{"compound": "Hf2GaSb3", "space_group": "P-4m2, #115", "system": "neutral Sb vacancy (9-fold site), relative to the pure elements, supercell of 24 atoms", "method": "DFT-PBE", "remark": "doubtful: it includes the strain energy of another functional's geometry", "formation enthalpy [eV]": 2.7}
{"compound": "ordered Ge0.5Si2.5N4", "space_group": "I-4, #82", "system": "neutral Si vacancy (site 2 of 2), relative to the pure elements, supercell of 28 atoms", "method": "DFT (LDA)", "remark": "doubtful: it includes the strain energy of another functional's geometry", "formation enthalpy [eV]": 10.9}
{"compound": "WAl12", "space_group": "Im-3, #204", "system": "neutral B at an interstitial site, supercell of 26 atoms, under aluminum-rich conditions", "method": "DFT-PBEsol", "remark": "doubtful: it includes the strain energy of another functional's geometry", "formation enthalpy [eV]": 0.8}
{"compound": "PdNiGe", "space_group": "P4/nmm, #129", "system": "neutral Pd vacancy, relative to the pure elements, supercell of 24 atoms", "method": "PET-OMat-S (machine-learned potential)", "formation enthalpy [eV]": 1.4}
{"compound": "ThSiS", "space_group": "I4/mmm", "system": "neutral Si vacancy, 30-atom cell, from the pure elements", "method": "PET-MAD-S 1.6 (machine-learned potential)", "formation enthalpy [eV]": 1.8}
{"compound": "InCu7O4", "space_group": "C2/m, #12", "system": "neutral O vacancy (3-fold site), relative to the pure elements, supercell of 24 atoms", "method": "DFT (LDA)", "remark": "doubtful: it includes the strain energy of another functional's geometry", "formation enthalpy [eV]": 2.8}
{"compound": "LiHS", "space_group": "Ama2, #40", "system": "neutral native Li interstitial, relative to the pure elements, supercell of 48 atoms", "method": "PBE+rVV10L", "remark": "doubtful: it includes the strain energy of another functional's geometry", "formation enthalpy [eV]": 0.9}
{"compound": "Au2PbP2", "space_group": "Cmcm", "system": "neutral Au-on-Pb antisite, 30-atom cell, from the pure elements", "method": "PET-MAD-S 1.6 (machine-learned potential)", "formation enthalpy [eV]": 0.4}
{"compound": "TaNbAl6", "space_group": "P4/mmm", "system": "neutral Nb-on-Ta antisite, 32-atom cell, from the pure elements", "method": "DFT-PBE", "formation enthalpy [eV]": -0.4}
{"compound": "1T-PtTe2", "system": "neutral Pt-on-Te antisite, supercell of 27 atoms, under platinum-rich conditions", "method": "DFT-PBE", "remark": "doubtful", "formation enthalpy [eV]": 0.2}
{"compound": "CoNi3Si8", "space_group": "Cmmm", "system": "neutral N interstitial, 24-atom cell, from the pure elements", "method": "DFT-r2SCAN", "remark": "doubtful: it includes the strain energy of another functional's geometry", "formation enthalpy [eV]": 2.1}
{"compound": "TiSiO4", "space_group": "F-43m, #216", "system": "neutral Ti vacancy, relative to the pure elements, supercell of 24 atoms", "method": "MACE-MPA-0 (machine-learned potential)", "formation enthalpy [eV]": 17.0}